DFT results

Formula & Symmetry & Case & Theory & Remark & Result \\
\hline
orthorhombic Tb3Pd3Ga8 & Immm & - & r2SCAN & - & volume 18.0 Å³/atom \\
triclinic Tl11AuPa4F32 & P1 & - & PBE0 & - & calculated least direct gap 4.77 eV; density 6.79 g/cm³; energy above competing phases 25 meV/atom \\
Fe2AlB2 MAB phase & - & (111) facet, slab: large & RPBE & - & adsorption energy of Cl by RPBE -0.68 eV; adsorption energy of OH by RPBE -0.41 eV; adsorption energy of Cl less that of OH by RPBE -0.27 eV \\
tetragonal Li2MgGeSe4 & I-42m & (001) facet & r2SCAN+rVV10 & - & ionization energy 4.79 eV \\
monoclinic Ag2CdSiS4 & P21 & - & the study of doping limits (r2SCAN, against HSE06's band edges) & - & n-type doping limit below the conduction-band bottom 1.06 eV \\
rhombohedral Al2SeS & R3m & - & r2SCAN & - & calculated band gap 1.85 eV \\
tetragonal AgCuCdGeSe4 & I-4 & - & DD-r2SCANH with spin-orbit coupling & - & calculated band gap 0.59 eV \\
hexagonal Sr2Mg2CuAs3 & P63/mmc & (10-11) facet & r2SCAN+rVV10 & may be polar & surface energy 0.94 J/m2 \\
orthorhombic HfZrO4 & P212121 & (111) facet & r2SCAN & - & surface energy 1.64 J/m2 \\
rhombohedral Al5GeP4 & R3m & - & r2SCAN & - & formation energy -0.54 eV/atom \\
monoclinic MgZn10Al18HfO40 & C2/m & neutral O vacancy, O-rich & r2SCAN & - & formation energy 5.42 eV \\
tetragonal RbLaTa2O7 & P4/mmm & - & HSE06 & - & formation energy -3.04 eV/atom \\
orthorhombic MgB2C2 & Cmce & - & r2SCAN & - & volume 9.5 Å³/atom \\
orthorhombic PbBi2S4 & Pnma & neutral Bi vacancy, Bi-rich & r2SCAN+rVV10 & - & formation energy 2.97 eV \\
In2GaN3 & P61 & - & G₀W₀@r2SCAN (with r2SCAN's spin-orbit coupling added) & - & calculated least direct gap by G0W0 with spin-orbit coupling 1.29 eV; calculated excess of the least direct gap over the band gap by G0W0 with spin-orbit coupling 0.00 eV \\
rhombohedral Si2O3Cl2 & R-3 & carriers: electrons & HSE06 with spin-orbit coupling where it matters, over all directions & - & mean electron effective mass 0.51 m_e \\
trigonal Ni3Pt8Be & P-3m1 & - & r2SCAN & - & shear modulus 85 GPa; Young's modulus 227 GPa \\
monoclinic W9O25 & P2/m & - & HSE06 & - & density 7.33 g/cm³; energy above competing phases -4 meV/atom \\
LiBaAl3N4 & P42/m & - & r2SCAN & - & electronic permittivity by r2SCAN 4.98 \\
CsK2TlNbO3F3 & I4mm & - & r2SCAN+rVV10 & - & density 5.04 g/cm³; energy above competing phases 42 meV/atom; cohesive energy 4.75 eV/atom \\
orthorhombic Rb4TiSiAs4 & I222 & - & HSE06 & - & calculated least direct gap 1.41 eV; calculated band gap with spin-orbit coupling 1.36 eV \\
orthorhombic CsK2Pd4Sn2 & Fmm2 & - & r2SCAN+rVV10 & the magnetic order is undecided & net magnetic moment 0.07 μB/atom \\
tetragonal SrY2Sc2Si2S & P4/mmm & - & r2SCAN & - & density 3.80 g/cm³; cohesive energy 4.91 eV/atom; states at Fermi level 0.846 per eV per atom \\
PtIn & P63/mmc & (20-21) surface & r2SCAN & - & work function 4.30 eV \\